Relaxed structures from a DFT study of these cases:
- a layer of atomic O on the Si/Ti-terminated TiSi(210) surface; axes b < c < a, 10.3 O atoms/nm²
- subsurface interstitial O under the Si/Ti-terminated TiSi(210) surface; axes b < c < a
- inward diffusion of O at the Si/Ti-terminated TiSi(210) surface; axes b < c < a
- outward diffusion of O at the Si/Ti-terminated TiSi(210) surface; axes b < c < a
- the transition state for diffusion of O into the Si/Ti-terminated TiSi(210) surface; axes b < c < a

They can include metastable forms, forms that only their symmetry keeps from distorting, and reference structures, such as a clean host or a free molecule. Many lattices were held, and may come from another functional. Learned potentials proposed many of the starting structures, and made any amorphous part.

A slab (10 O, 40 Si and 40 Ti atoms), relaxed in rev-vdW-DF2 with the first 24 atoms held:
90
Lattice="10.9641 0 0 -4.5495 8.8918 0 0 0 24" pbc="T T F"
Si 2.249 3.132 5.5
Si 7.063 4.437 5.5
Si -0.026 7.578 5.5
Si 4.788 8.883 5.5
Ti 0.701 1.08 5.642
Ti 4.493 4.382 5.642
Ti -1.574 5.526 5.642
Ti 2.218 8.828 5.642
Ti 3.853 1.25 6.136
Ti 8.75 2.393 6.136
Ti 1.578 5.696 6.136
Ti 6.475 6.839 6.136
Si 6.18 2.338 6.278
Si 0.03 3.644 6.278
Si 3.905 6.785 6.278
Si -2.245 8.089 6.278
Si -0.157 1.901 7.926
Si 4.657 3.206 7.926
Si -2.432 6.347 7.926
Si 2.382 7.652 7.926
Ti 2.087 3.151 8.068
Ti 6.984 4.295 8.068
Ti -0.188 7.597 8.068
Ti 4.709 8.741 8.068
Ti 1.442 0.027 8.575
Ti 6.349 1.152 8.571
Ti -0.832 4.47 8.59
Ti 4.073 5.601 8.58
Si 3.772 1.111 8.7
Si 8.59 2.413 8.705
Si 1.496 5.557 8.704
Si 6.319 6.852 8.695
Si 8.406 0.672 10.345
Si 2.257 1.987 10.348
Si 6.127 5.118 10.345
Si -0.021 6.42 10.36
Ti -0.313 1.924 10.5
Ti 4.584 3.069 10.498
Ti -2.59 6.354 10.509
Ti 2.307 7.513 10.501
Ti 7.74 3.235 11.007
Ti 1.681 4.395 10.993
Ti 5.474 7.696 10.962
Ti -0.597 8.827 10.989
Si 6.19 1.171 11.134
Si -3.173 8.778 11.135
Si -0.894 4.317 11.171
Si 3.918 5.647 11.162
Si -0.144 0.782 12.783
Si 3.718 3.89 12.777
Si -2.434 5.181 12.803
Si 1.472 8.299 12.797
Ti 8.246 0.701 12.895
Ti 2.211 1.833 12.901
Ti 5.976 5.128 12.892
Ti -0.123 6.278 12.919
Ti 5.312 1.967 13.399
Ti -3.001 7.605 13.413
Ti -0.775 3.181 13.516
Ti 3.095 6.429 13.514
Si 5.407 7.531 13.502
Si 7.635 3.071 13.594
Si 1.488 4.454 13.582
Si -0.764 8.815 13.55
Si 1.186 2.676 15.069
Si 5.973 3.926 15.148
Si 3.919 8.337 15.111
Si -0.951 7.091 15.271
Ti -0.183 0.554 15.353
Ti 3.399 3.867 15.379
Ti 8.316 4.948 15.386
Ti 1.35 8.424 15.355
Ti 2.81 0.916 15.813
Ti 7.926 1.837 15.931
Ti 5.603 6.351 15.881
Si 5.238 1.899 15.981
Si -3.112 7.575 15.985
Ti 0.779 5.198 16.063
Si -0.906 3.283 16.538
Si 3.157 6.292 16.527
O 9.806 1.641 16.731
O 1.64 6.972 16.718
O 6.399 1.052 16.847
O 3.836 2.236 16.805
O 8.436 3.615 16.846
O 7.366 6.212 16.793
O 1.356 0.106 16.854
O 2.611 4.758 16.918
O 4.507 6.572 17.41
O 0.019 4.223 17.49

A slab (10 O, 40 Si and 40 Ti atoms), relaxed in rev-vdW-DF2 with the first 24 atoms held:
90
Lattice="10.9641 0 0 -4.5495 8.8918 0 0 0 24" pbc="T T F"
Si 2.249 3.132 5.5
Si 7.063 4.437 5.5
Si -0.026 7.578 5.5
Si 4.788 8.883 5.5
Ti 0.701 1.08 5.642
Ti 4.493 4.382 5.642
Ti -1.574 5.526 5.642
Ti 2.218 8.828 5.642
Ti 3.853 1.25 6.136
Ti 8.75 2.393 6.136
Ti 1.578 5.696 6.136
Ti 6.475 6.839 6.136
Si 6.18 2.338 6.278
Si 0.03 3.644 6.278
Si 3.905 6.785 6.278
Si -2.245 8.089 6.278
Si -0.157 1.901 7.926
Si 4.657 3.206 7.926
Si -2.432 6.347 7.926
Si 2.382 7.652 7.926
Ti 2.087 3.151 8.068
Ti 6.984 4.295 8.068
Ti -0.188 7.597 8.068
Ti 4.709 8.741 8.068
Ti 1.441 0.022 8.584
Ti 6.348 1.153 8.572
Ti -0.834 4.468 8.584
Ti 4.073 5.599 8.572
Si 3.77 1.111 8.696
Si 8.591 2.41 8.705
Si 1.495 5.557 8.696
Si 6.316 6.856 8.705
Si 2.25 1.973 10.345
Si -0.025 6.419 10.345
Si 8.401 0.672 10.351
Si 6.127 5.118 10.351
Ti -0.315 1.912 10.501
Ti 4.576 3.069 10.506
Ti -2.59 6.358 10.501
Ti 2.301 7.515 10.506
Ti 7.738 3.242 10.997
Ti 1.672 4.381 10.977
Ti 5.463 7.688 10.997
Ti -0.603 8.827 10.976
Si 6.187 1.184 11.134
Si 3.912 5.63 11.134
Si -0.9 4.316 11.165
Si -3.175 8.762 11.165
Si -0.166 0.772 12.789
Si 3.705 3.894 12.79
Si -2.44 5.217 12.789
Si 1.43 8.34 12.79
Ti 8.232 0.689 12.906
Ti 2.166 1.844 12.891
Ti 5.957 5.134 12.906
Ti -0.109 6.29 12.89
Ti 5.303 2 13.398
Ti 3.028 6.446 13.398
Ti -0.76 3.198 13.508
Si 1.477 4.41 13.546
Ti -3.034 7.644 13.508
Si -0.798 8.855 13.546
Si 7.662 3.073 13.569
Si 5.387 7.518 13.569
Si 6.075 3.897 15.125
Si 3.8 8.343 15.124
Si 1.247 2.673 15.156
Si -1.028 7.119 15.156
Ti 10.668 0.552 15.358
Ti 3.488 3.95 15.39
Ti 8.393 4.998 15.358
Ti 1.213 8.395 15.39
Ti 2.898 0.839 15.93
Ti 0.623 5.285 15.93
Si 5.228 1.913 15.992
Ti 7.895 1.893 15.961
Ti 5.62 6.339 15.96
Si 2.954 6.359 15.992
Si -0.898 3.338 16.539
Si -3.173 7.784 16.539
O 9.768 1.704 16.726
O 7.494 6.15 16.725
O 3.85 2.411 16.782
O 1.575 6.857 16.782
O 6.376 1.066 16.874
O 8.447 3.665 16.852
O 4.102 5.512 16.874
O 6.172 8.111 16.852
O 0.084 4.287 17.448
O -2.191 8.733 17.448

A slab (10 O, 40 Si and 40 Ti atoms), relaxed in rev-vdW-DF2 with the first 24 atoms held:
90
Lattice="10.9641 0 0 -4.5495 8.8918 0 0 0 24" pbc="T T F"
Si 2.249 3.132 5.5
Si 7.063 4.437 5.5
Si -0.026 7.578 5.5
Si 4.788 8.883 5.5
Ti 0.701 1.08 5.642
Ti 4.493 4.382 5.642
Ti -1.574 5.526 5.642
Ti 2.218 8.828 5.642
Ti 3.853 1.25 6.136
Ti 8.75 2.393 6.136
Ti 1.578 5.696 6.136
Ti 6.475 6.839 6.136
Si 6.18 2.338 6.278
Si 0.03 3.644 6.278
Si 3.905 6.785 6.278
Si -2.245 8.089 6.278
Si -0.157 1.901 7.926
Si 4.657 3.206 7.926
Si -2.432 6.347 7.926
Si 2.382 7.652 7.926
Ti 2.087 3.151 8.068
Ti 6.984 4.295 8.068
Ti -0.188 7.597 8.068
Ti 4.709 8.741 8.068
Ti 1.442 0.025 8.573
Ti 6.347 1.152 8.57
Ti -0.833 4.475 8.576
Ti 4.071 5.599 8.589
Si 3.772 1.112 8.696
Si 8.591 2.408 8.696
Si 1.497 5.557 8.705
Si 6.316 6.849 8.698
Si 8.409 0.668 10.343
Si 2.255 1.984 10.346
Si 6.127 5.117 10.365
Si -0.016 6.427 10.365
Ti -0.315 1.922 10.499
Ti 4.582 3.067 10.51
Ti -2.592 6.361 10.505
Ti 2.314 7.509 10.501
Ti 7.743 3.238 10.982
Ti 1.678 4.39 10.995
Ti 5.473 7.686 10.966
Ti -0.594 8.833 10.98
Si 6.197 1.175 11.137
Si -0.9 4.333 11.136
Si -3.169 8.773 11.13
Si 3.92 5.639 11.184
Si -0.141 0.735 12.776
Si 3.726 3.877 12.807
Si -2.42 5.192 12.802
Si 1.477 8.311 12.788
Ti 8.262 0.679 12.894
Ti 2.186 1.834 12.895
Ti -0.114 6.287 12.943
Ti 5.978 5.092 12.951
Ti 5.35 2.002 13.436
Ti -0.774 3.13 13.4
Ti -2.995 7.601 13.411
Si 7.636 3.075 13.513
Ti 3.067 6.416 13.534
Si 5.402 7.496 13.515
Si -0.761 8.856 13.526
Si 1.491 4.437 13.568
Si 1.226 2.665 15.076
Si 3.907 8.282 15.113
Si -0.971 7.219 15.237
Si 6.02 3.933 15.266
Ti 1.356 8.385 15.337
Ti -0.237 0.527 15.358
Ti 3.44 3.863 15.395
Ti -2.472 4.956 15.389
Ti 2.74 0.862 15.832
Ti 7.93 1.768 15.813
Ti 5.538 6.357 15.927
Si 5.14 1.805 15.97
Si -0.796 3.129 15.983
Ti 0.715 5.346 15.951
Si -3.165 7.546 15.968
O 7.308 3.59 16.396
Si 3.119 6.208 16.613
O 6.37 1.078 16.805
O 9.663 1.751 16.766
O 3.77 2.173 16.83
O -0.859 4.561 16.839
O 7.357 6.164 16.762
O 1.648 6.985 16.761
O 1.271 0.068 16.864
O 2.441 4.71 16.923
O 4.46 6.523 17.486

A slab (10 O, 40 Si and 40 Ti atoms), relaxed in rev-vdW-DF2 with the first 24 atoms held:
90
Lattice="10.9641 0 0 -4.5495 8.8918 0 0 0 24" pbc="T T F"
Si 2.249 3.132 5.5
Si 7.063 4.437 5.5
Si -0.026 7.578 5.5
Si 4.788 8.883 5.5
Ti 0.701 1.08 5.642
Ti 4.493 4.382 5.642
Ti -1.574 5.526 5.642
Ti 2.218 8.828 5.642
Ti 3.853 1.25 6.136
Ti 8.75 2.393 6.136
Ti 1.578 5.696 6.136
Ti 6.475 6.839 6.136
Si 6.18 2.338 6.278
Si 0.03 3.644 6.278
Si 3.905 6.785 6.278
Si -2.245 8.089 6.278
Si -0.157 1.901 7.926
Si 4.657 3.206 7.926
Si -2.432 6.347 7.926
Si 2.382 7.652 7.926
Ti 2.087 3.151 8.068
Ti 6.984 4.295 8.068
Ti -0.188 7.597 8.068
Ti 4.709 8.741 8.068
Ti 1.443 0.028 8.566
Ti 6.344 1.158 8.585
Ti -0.827 4.47 8.584
Ti 4.072 5.601 8.579
Si 3.773 1.109 8.699
Si 8.589 2.413 8.704
Si 1.499 5.556 8.707
Si 6.318 6.854 8.697
Si 8.396 0.681 10.343
Si 2.258 1.981 10.342
Si 6.13 5.117 10.341
Si -0.017 6.417 10.354
Ti -0.316 1.923 10.496
Ti 4.588 3.067 10.501
Ti -2.586 6.358 10.508
Ti 2.31 7.517 10.509
Ti 7.742 3.242 11.007
Ti 1.679 4.382 11.005
Ti 5.458 7.693 10.968
Ti -0.596 8.827 10.989
Si -3.179 8.773 11.114
Si 6.185 1.188 11.176
Si -0.898 4.318 11.161
Si 3.918 5.628 11.16
Si -0.154 0.768 12.761
Si 3.752 3.856 12.792
Si -2.417 5.185 12.805
Si 1.474 8.296 12.804
Ti 8.244 0.707 12.883
Ti 2.202 1.816 12.883
Ti 5.987 5.159 12.882
Ti -0.08 6.261 12.897
Ti -3.03 7.605 13.367
Ti 5.336 1.93 13.529
Ti -0.75 3.177 13.498
Ti 3.101 6.396 13.496
Si 5.371 7.554 13.535
Si 7.638 3.082 13.612
Si 1.505 4.394 13.598
Si -0.775 8.789 13.556
Si 1.213 2.546 15.121
Si 5.939 3.92 15.127
Si 3.724 8.39 15.123
Si -1.121 6.964 15.174
Ti 10.611 0.575 15.313
Ti 3.411 3.801 15.387
Ti 8.203 4.999 15.426
Ti 1.115 8.253 15.373
Ti 2.98 0.771 15.818
Ti 5.606 6.424 15.9
Ti 7.766 1.958 16.033
Ti 0.757 5.172 16.044
Si -3.174 7.825 16.109
Si -0.878 3.216 16.456
Si 3.139 6.281 16.479
Si 5.31 1.667 16.595
O 9.708 1.605 16.731
O 3.826 2.396 16.727
O 1.596 6.88 16.713
O 8.525 3.709 16.808
O 7.364 6.296 16.751
O 4.639 0.159 16.872
O 2.61 4.743 16.863
O 0.053 4.135 17.431
O 4.465 6.591 17.389
O 6.608 1.938 17.531

A slab (10 O, 40 Si and 40 Ti atoms), relaxed in rev-vdW-DF2 with the first 24 atoms held:
90
Lattice="10.9641 0 0 -4.5495 8.8918 0 0 0 24" pbc="T T F"
Si 2.249 3.132 5.5
Si 7.063 4.437 5.5
Si -0.026 7.578 5.5
Si 4.788 8.883 5.5
Ti 0.701 1.08 5.642
Ti 4.493 4.382 5.642
Ti -1.574 5.526 5.642
Ti 2.218 8.828 5.642
Ti 3.853 1.25 6.136
Ti 8.75 2.393 6.136
Ti 1.578 5.696 6.136
Ti 6.475 6.839 6.136
Si 6.18 2.338 6.278
Si 0.03 3.644 6.278
Si 3.905 6.785 6.278
Si -2.245 8.089 6.278
Si -0.157 1.901 7.926
Si 4.657 3.206 7.926
Si -2.432 6.347 7.926
Si 2.382 7.652 7.926
Ti 2.087 3.151 8.068
Ti 6.984 4.295 8.068
Ti -0.188 7.597 8.068
Ti 4.709 8.741 8.068
Ti 1.442 0.029 8.565
Ti 6.351 1.152 8.574
Ti -0.829 4.47 8.583
Ti 4.073 5.602 8.582
Si 3.774 1.109 8.696
Si 8.59 2.412 8.705
Si 1.497 5.557 8.702
Si 6.317 6.856 8.704
Si 2.257 1.99 10.342
Si 6.127 5.117 10.347
Si 8.413 0.672 10.355
Si -0.016 6.422 10.363
Ti -0.313 1.931 10.503
Ti 4.586 3.065 10.504
Ti -2.59 6.363 10.508
Ti 2.314 7.51 10.501
Ti 7.741 3.232 11.009
Ti 1.679 4.396 10.993
Ti 5.47 7.692 10.991
Ti -0.593 8.832 10.982
Si 6.198 1.164 11.134
Si -3.176 8.784 11.11
Si -0.898 4.325 11.153
Si 3.92 5.642 11.17
Si -0.139 0.779 12.789
Si 3.715 3.882 12.788
Si -2.441 5.169 12.788
Si 1.48 8.288 12.797
Ti 8.252 0.699 12.916
Ti 2.209 1.825 12.893
Ti 5.968 5.13 12.892
Ti -0.133 6.277 12.932
Ti -2.955 7.596 13.308
Ti 5.312 1.957 13.388
Ti -0.789 3.197 13.48
Ti 3.125 6.424 13.537
Si 7.618 3.081 13.596
Si 1.483 4.449 13.579
Si 5.47 7.538 13.564
Si -0.765 8.801 13.555
Si 1.133 2.646 15.045
Si 3.892 8.33 15.131
Si 5.915 3.913 15.154
Si -1.081 7.141 15.301
Ti -0.208 0.57 15.41
Ti 3.339 3.81 15.398
Ti 8.23 5.072 15.363
Ti 1.32 8.377 15.354
Ti 2.675 0.788 15.776
Si 5.146 1.849 15.935
Ti 7.835 1.845 15.928
Ti 5.586 6.342 15.875
Ti 0.74 5.21 16.034
Si -0.973 3.324 16.467
Si 3.132 6.263 16.523
O 9.731 1.682 16.699
O 7.322 6.268 16.71
O 1.614 6.951 16.724
O -3.392 8.836 16.718
O 6.312 1.037 16.831
O 3.726 2.123 16.75
O 8.379 3.661 16.775
O 2.567 4.733 16.914
O -0.048 4.242 17.446
O 4.477 6.547 17.411
Si -2.66 7.453 17.474

A slab (10 O, 40 Si and 40 Ti atoms), relaxed in rev-vdW-DF2 with the first 24 atoms held:
90
Lattice="10.9641 0 0 -4.5495 8.8918 0 0 0 24" pbc="T T F"
Si 2.249 3.132 5.5
Si 7.063 4.437 5.5
Si -0.026 7.578 5.5
Si 4.788 8.883 5.5
Ti 0.701 1.08 5.642
Ti 4.493 4.382 5.642
Ti -1.574 5.526 5.642
Ti 2.218 8.828 5.642
Ti 3.853 1.25 6.136
Ti 8.75 2.393 6.136
Ti 1.578 5.696 6.136
Ti 6.475 6.839 6.136
Si 6.18 2.338 6.278
Si 0.03 3.644 6.278
Si 3.905 6.785 6.278
Si -2.245 8.089 6.278
Si -0.157 1.901 7.926
Si 4.657 3.206 7.926
Si -2.432 6.347 7.926
Si 2.382 7.652 7.926
Ti 2.087 3.151 8.068
Ti 6.984 4.295 8.068
Ti -0.188 7.597 8.068
Ti 4.709 8.741 8.068
Ti 1.44 0.026 8.569
Ti 6.348 1.155 8.573
Ti -0.829 4.465 8.587
Ti 4.077 5.6 8.585
Si 3.766 1.117 8.679
Si 8.588 2.417 8.715
Si 1.501 5.55 8.703
Si 6.32 6.851 8.706
Si 8.405 0.677 10.346
Si 2.258 1.978 10.345
Si -0.014 6.399 10.349
Si 6.133 5.111 10.36
Ti -0.315 1.922 10.495
Ti 4.578 3.069 10.501
Ti -2.585 6.346 10.517
Ti 2.319 7.511 10.484
Ti -0.59 8.813 10.915
Ti 1.688 4.386 11.007
Ti 5.467 7.693 10.982
Si 6.186 1.189 11.147
Ti 7.737 3.231 11.054
Si -3.173 8.768 11.12
Si -0.895 4.308 11.175
Si 3.923 5.64 11.171
Si 1.479 8.284 12.726
Si -0.139 0.78 12.761
Si 3.741 3.881 12.798
Si -2.423 5.169 12.826
Ti 8.245 0.72 12.893
Ti 2.228 1.825 12.903
Ti 5.977 5.15 12.923
Ti -0.085 6.235 12.902
Ti -3.025 7.591 13.383
Si -0.796 8.719 13.408
Ti 5.296 1.935 13.495
Ti -0.74 3.185 13.527
Ti 3.11 6.431 13.517
Si 1.518 4.417 13.61
Si 5.393 7.571 13.557
Si 7.634 3.078 13.69
Si 3.819 8.448 15.141
Si 1.268 2.605 15.153
Si 5.968 4.05 15.222
Si -1.03 7.084 15.225
Ti 1.253 8.193 15.219
Ti -0.286 0.64 15.31
Ti 3.406 3.915 15.412
Ti 8.306 5.077 15.438
O 5.2 1.114 15.483
Ti 3.127 0.88 15.663
Ti 5.7 6.543 15.969
Ti 7.943 1.969 16.104
Ti 0.811 5.251 16.07
Si -3.085 7.969 16.143
Si -0.798 3.313 16.524
Si 3.17 6.402 16.496
Si 5.318 2.35 16.651
O 9.82 1.69 16.794
O 7.473 6.416 16.771
O 1.619 7.019 16.753
O 8.581 3.759 16.855
O 2.662 4.861 16.913
O 3.721 2.301 16.996
O 4.502 6.704 17.41
O 6.6 1.847 17.491
O 0.12 4.242 17.496

A slab (10 O, 40 Si and 40 Ti atoms), relaxed in rev-vdW-DF2 with the first 24 atoms held:
90
Lattice="10.9641 0 0 -4.5495 8.8918 0 0 0 24" pbc="T T F"
Si 2.249 3.132 5.5
Si 7.063 4.437 5.5
Si -0.026 7.578 5.5
Si 4.788 8.883 5.5
Ti 0.701 1.08 5.642
Ti 4.493 4.382 5.642
Ti -1.574 5.526 5.642
Ti 2.218 8.828 5.642
Ti 3.853 1.25 6.136
Ti 8.75 2.393 6.136
Ti 1.578 5.696 6.136
Ti 6.475 6.839 6.136
Si 6.18 2.338 6.278
Si 0.03 3.644 6.278
Si 3.905 6.785 6.278
Si -2.245 8.089 6.278
Si -0.157 1.901 7.926
Si 4.657 3.206 7.926
Si -2.432 6.347 7.926
Si 2.382 7.652 7.926
Ti 2.087 3.151 8.068
Ti 6.984 4.295 8.068
Ti -0.188 7.597 8.068
Ti 4.709 8.741 8.068
Ti 1.442 0.027 8.573
Ti 6.346 1.155 8.567
Ti -0.83 4.471 8.59
Ti 4.072 5.599 8.575
Si 3.769 1.112 8.7
Si 8.588 2.418 8.701
Si 1.496 5.557 8.707
Si 6.319 6.852 8.695
Si 8.402 0.677 10.323
Si 6.13 5.118 10.342
Si 2.257 1.986 10.359
Si -0.018 6.419 10.371
Ti -0.314 1.929 10.492
Ti 4.583 3.069 10.508
Ti -2.59 6.356 10.512
Ti 2.31 7.515 10.503
Ti 7.738 3.237 11.011
Ti 1.675 4.392 11.008
Ti 5.463 7.696 10.958
Ti -0.593 8.827 10.988
Si 6.188 1.174 11.132
Si 3.921 5.629 11.149
Si -3.168 8.774 11.131
Si -0.897 4.32 11.173
Ti 8.26 0.746 12.848
Si -0.138 0.778 12.755
Si 3.717 3.882 12.8
Si -2.419 5.19 12.817
Si 1.478 8.309 12.809
Ti 2.21 1.825 12.926
Ti 5.987 5.146 12.887
Ti -0.099 6.265 12.945
Ti 5.31 1.952 13.411
Ti -3.006 7.605 13.406
Ti -0.771 3.17 13.499
Ti 3.092 6.42 13.476
Si 5.401 7.56 13.507
Si -0.764 8.777 13.538
Si 7.629 3.098 13.602
Si 1.465 4.399 13.612
Si 3.814 8.432 15.04
Si 1.155 2.617 15.161
Si 5.955 3.91 15.152
Ti 10.627 0.591 15.31
Si -1.035 7.122 15.316
Ti 8.255 5.063 15.425
O 3.583 5.844 15.389
Ti 1.299 8.362 15.4
Ti 3.357 3.83 15.454
Ti 2.844 0.827 15.728
Ti 5.545 6.441 15.901
Si 5.193 1.859 15.977
Ti 7.836 1.863 15.952
Ti 0.699 5.196 16.111
Si -3.228 7.824 16.15
Si -0.979 3.31 16.56
O 9.722 1.662 16.743
O 3.781 2.171 16.799
O 8.362 3.646 16.825
O 7.33 6.285 16.778
O 1.651 6.939 16.827
O 6.346 1.047 16.889
Si 3.078 6.136 16.996
O 2.513 4.605 17.147
O -0.096 4.254 17.546
O 4.498 6.61 17.574

A slab (10 O, 40 Si and 40 Ti atoms), relaxed in rev-vdW-DF2 with the first 24 atoms held:
90
Lattice="10.9641 0 0 -4.5495 8.8918 0 0 0 24" pbc="T T F"
Si 2.249 3.132 5.5
Si 7.063 4.437 5.5
Si -0.026 7.578 5.5
Si 4.788 8.883 5.5
Ti 0.701 1.08 5.642
Ti 4.493 4.382 5.642
Ti -1.574 5.526 5.642
Ti 2.218 8.828 5.642
Ti 3.853 1.25 6.136
Ti 8.75 2.393 6.136
Ti 1.578 5.696 6.136
Ti 6.475 6.839 6.136
Si 6.18 2.338 6.278
Si 0.03 3.644 6.278
Si 3.905 6.785 6.278
Si -2.245 8.089 6.278
Si -0.157 1.901 7.926
Si 4.657 3.206 7.926
Si -2.432 6.347 7.926
Si 2.382 7.652 7.926
Ti 2.087 3.151 8.068
Ti 6.984 4.295 8.068
Ti -0.188 7.597 8.068
Ti 4.709 8.741 8.068
Ti 1.441 0.035 8.571
Ti 6.34 1.152 8.575
Ti -0.833 4.474 8.58
Ti 4.072 5.606 8.597
Si 3.77 1.113 8.7
Si 8.591 2.41 8.692
Si 1.498 5.557 8.713
Si 6.317 6.857 8.701
Si 8.387 0.65 10.298
Si 2.264 1.994 10.355
Si 6.11 5.134 10.362
Si -0.024 6.417 10.372
Ti -0.29 1.912 10.455
Ti 4.583 3.072 10.513
Ti -2.598 6.338 10.524
Ti 2.3 7.504 10.515
Ti 7.706 3.227 10.96
Ti 1.683 4.396 11.026
Ti 5.476 7.703 10.981
Ti -0.591 8.829 10.985
Si -3.153 8.764 11.119
Si 6.174 1.164 11.164
Si -0.884 4.347 11.17
Si 3.915 5.652 11.192
O 8.63 2.586 12.654
Si -0.101 0.739 12.761
Si 3.716 3.893 12.812
Si 1.455 8.282 12.819
Ti 8.246 0.651 12.856
Ti 2.203 1.842 12.914
Ti 5.984 5.105 12.949
Si -2.449 5.288 12.868
Ti -0.112 6.255 12.954
Ti -3.003 7.662 13.417
Ti 5.277 1.972 13.483
Si -0.762 8.791 13.535
Ti -0.715 3.209 13.636
Si 1.507 4.436 13.637
Ti 3.087 6.415 13.564
Si 5.417 7.517 13.556
Si 7.483 3.152 13.815
Si 3.843 8.363 15.107
Si 1.217 2.587 15.172
Ti 10.643 0.612 15.322
Si 5.854 4.03 15.342
Si -1.039 7.129 15.3
Ti 3.344 3.857 15.438
Ti 8.277 5.001 15.443
Ti 1.266 8.415 15.387
Ti 2.921 0.857 15.754
Ti 7.859 1.863 16.038
Ti 5.625 6.498 16
Si 5.208 1.932 16.081
Ti 0.746 5.233 16.077
Si -3.174 7.889 16.175
Si 3.124 6.321 16.541
Si -0.921 3.277 16.554
O 1.602 6.987 16.748
O 9.757 1.636 16.793
O 7.417 6.332 16.782
O 6.343 1.034 16.927
O 3.779 2.157 16.903
O 8.434 3.644 16.894
O 2.599 4.785 16.956
O 0.031 4.203 17.494
O 4.446 6.661 17.453

A slab (10 O, 40 Si and 40 Ti atoms), relaxed in rev-vdW-DF2 with the first 24 atoms held:
90
Lattice="10.9641 0 0 -4.5495 8.8918 0 0 0 24" pbc="T T F"
Si 2.249 3.132 5.5
Si 7.063 4.437 5.5
Si -0.026 7.578 5.5
Si 4.788 8.883 5.5
Ti 0.701 1.08 5.642
Ti 4.493 4.382 5.642
Ti -1.574 5.526 5.642
Ti 2.218 8.828 5.642
Ti 3.853 1.25 6.136
Ti 8.75 2.393 6.136
Ti 1.578 5.696 6.136
Ti 6.475 6.839 6.136
Si 6.18 2.338 6.278
Si 0.03 3.644 6.278
Si 3.905 6.785 6.278
Si -2.245 8.089 6.278
Si -0.157 1.901 7.926
Si 4.657 3.206 7.926
Si -2.432 6.347 7.926
Si 2.382 7.652 7.926
Ti 2.087 3.151 8.068
Ti 6.984 4.295 8.068
Ti -0.188 7.597 8.068
Ti 4.709 8.741 8.068
Ti 1.446 0.025 8.584
Ti 6.354 1.149 8.578
Ti -0.835 4.463 8.588
Ti 4.073 5.598 8.572
Si 3.775 1.109 8.698
Si 8.589 2.412 8.714
Si 1.494 5.56 8.694
Si 6.32 6.852 8.702
Si -0.053 6.416 10.314
Si 8.416 0.676 10.361
Si 2.259 1.963 10.354
Si 6.124 5.111 10.356
Ti -0.311 1.924 10.507
Ti 4.57 3.067 10.506
Ti -2.605 6.347 10.526
Ti 2.31 7.544 10.465
Ti 7.738 3.234 11.033
Ti 1.658 4.377 10.954
Ti 5.48 7.697 10.979
Ti -0.581 8.824 10.987
Si 6.191 1.195 11.143
Si -3.163 8.769 11.146
Si -0.916 4.307 11.196
Si 3.946 5.644 11.154
O 1.63 5.526 12.647
Si -0.141 0.76 12.781
Si 3.769 3.825 12.814
Si -2.462 5.153 12.832
Si 1.468 8.359 12.813
Ti 8.253 0.704 12.924
Ti 2.181 1.86 12.933
Ti 5.954 5.133 12.928
Ti -0.179 6.288 12.904
Ti -2.997 7.597 13.418
Ti 5.321 1.946 13.452
Si -0.781 8.811 13.541
Ti -0.793 3.133 13.573
Si 7.61 3.082 13.642
Ti 3.145 6.428 13.612
Si 5.432 7.542 13.55
Si 1.433 4.278 13.799
Si 3.857 8.326 15.138
Si 5.933 3.945 15.217
Si 1.184 2.476 15.257
Si -1.015 7.104 15.307
Ti 10.629 0.557 15.357
Ti 3.344 3.835 15.391
Ti 8.273 5.016 15.438
Ti 1.282 8.397 15.388
Ti 2.943 0.813 15.786
Ti 7.873 1.823 15.967
Ti 5.64 6.41 15.959
Si 5.225 1.905 16.051
Ti 0.743 5.195 16.155
Si -3.168 7.836 16.171
Si 3.146 6.282 16.546
Si -0.917 3.21 16.556
O 9.719 1.581 16.824
O 8.43 3.605 16.821
O 7.423 6.284 16.793
O 1.624 6.955 16.758
O 6.373 1.017 16.897
O 3.812 2.164 16.881
O 2.601 4.748 16.943
O 4.485 6.581 17.443
O -0.021 4.161 17.53
